DFT results

Formula	Symmetry	Theory	Hole-band spin splitting [meV]	VB spin-splitting coefficient α [eV Å]	Spin-splitting energy ΔE (CB) [meV]	Spin-splitting strength α in the conduction band [eV Å]
tetragonal Rb2PdF4	P4/mmm	r²SCAN with spin–orbit coupling	0.00	0.00	0.00	0.00
K2Zn3(SeO3)4	C2/c	r²SCAN with spin–orbit coupling	0.00	0.00	0.00	0.00